## a-InGaZnO$_4$ (cooling rate 3 K/ps), O atom (of a hydroxyl; neighbours Zn at 1.97 Å (which has 4 O), Zn at 2.05 Å (4 O), In at 2.23 Å (6 O); H at 0.988 Å; 0.99 Å from the defect) at interstitial H (charge +1; as a hydroxyl; nearest metals In at 2.3 Å, Zn at 2.4 Å, Zn at 2.4 Å, Ga at 2.7 Å and In at 2.8 Å)
LAK on r²SCAN geometries results
remark: such values missed their lab check; a learned potential made the glass; includes a lasting rearrangement of the glass
oxygen-17 quadrupolar coupling C_Q: -4.89 MHz
electric field gradient asymmetry parameter: 0.17